Simulation summary

Compound  Space group  System  Functional  Remark  Result
tetragonal PbTe2  I4/mcm  shear strain of +6.75% between the [110] and [001] directions  GFN1-xTB (tight binding)  -  lowest optical phonon at the zone centre (negative if imaginary) -55.72 cm⁻¹
tetragonal CsAgI2  P4/nmm  -  PBEsol  -  electron effective mass 0.39 electron masses
orthorhombic Ti5In3  Cmmm  -  HSE12s  -  density of states within about 0.2 eV of the Fermi level 0.794 states/eV per atom
monoclinic BaHBrCl  Pm  at a pressure of 1 GPa  r2SCAN  without LO-TO splitting  highest zone-center phonon 4382 cm⁻¹
RbLiF2  Cmcm  -  HSE06  -  bulk modulus 37 GPa
monoclinic yttrium(III) selenide (Y2Se3)  C2/m  -  PBEsol  without LO-TO splitting  highest zone-center phonon 222 cm⁻¹
orthorhombic Sc2TiNb3Mo3Ga3  Cmm2  -  r2SCAN  -  density of states within about 0.4 eV of the Fermi level 0.596 states/eV per atom; highest zone-centre vibration of the computed cell 284.2 cm⁻¹; energy of mixing from TiNbMoGa and ScNbMoGa in the P4mm structure 7.966 meV/atom
trigonal GaBNSb  P3m1  under biaxial strain of +3.6% in the (0001) plane  PBEsol  -  volume 16 Å³ per atom
CdSnO3  P21/m  -0.75% uniaxial strain along [010]  PBEsol  -  lowest optical phonon at the zone centre (negative if imaginary) 51.35 cm⁻¹
trigonal ordered MgSe0.5Te0.5  P3m1  under biaxial strain of -1% in the (0001) plane  CHGNet 0.3.0 (machine-learned potential)  -  volume 30 Å³ per atom
monoclinic ordered Mg0.4Cd0.6Se0.2S0.8  Cm  -  PBEsol  -  density 4.023 g/cm³; mean distance to the nearest neighbour 2.488 Å; lattice constant a 13.63 Å; lattice constant b 4.117 Å; lattice constant c 10.04 Å; β of the conventional cell 119.7 °
rhombohedral ZnAlSbTe  R3m  -  PET-OMat-S (machine-learned potential)  -  lowest optical phonon at the zone centre (negative if imaginary) 46.84 cm⁻¹
trigonal Sc2Si  P-3m1  -  r2SCAN+D3(BJ)  without LO-TO splitting  highest zone-center phonon 343 cm⁻¹
monoclinic AgSbO2  C2/c  -  PBEsol  doubtful: two programs disagree under PBEsol  static dielectric constant 12
CaLaIrGa  Amm2  -  HSE06  -  calculated band gap 0.0 eV
orthorhombic VNbN2  Pmm2  -  PBEsol  -  longitudinal speed of sound in a polycrystal 9.410 km/s; transverse speed of sound in a polycrystal 5.692 km/s; elastic Debye temperature 882.9 K
MgSb2F12  P-1  -  vdW-DF2  -  electron effective mass 0.84 electron masses
half-Heusler ZrRhSb  -  under biaxial strain of +1% in the (110) plane  SCAN+rVV10  -  volume 21 Å³ per atom
cubic Ca4Po3Te  Pm-3m  -  r2SCAN  -  static dielectric constant 12
orthorhombic TaMoSi  Fmmm  -  r2SCAN  -  electron-phonon coupling constant λ 0.917; electrons' mean free path at 300 K 2.127 nm
tetragonal SrZrN2  P4/nmm  in the SrTiN2 lattice  evGW0@r2SCAN  -  calculated smallest direct gap 2.135 eV
tetragonal MoRu2Cu  P4/mmm  -  r2SCAN  -  resistivity times mean free path, ρλ (in the basal plane) 9.586 10⁻¹⁶ Ω m²; resistivity times mean free path, ρλ (along c) 25.55 10⁻¹⁶ Ω m²
cubic NiSiP  F-43m  -  MACE-MPA-0 (machine-learned potential)  doubtful: the cell is unstable against strain in DFT  elastic constant C11 140.7 GPa; elastic constant C12 116.2 GPa; elastic constant C44 -3.36 GPa
Ta3Cu2Al3  P3m1  -  TM  -  density of states within about 0.2 eV of the Fermi level 0.414 states/eV per atom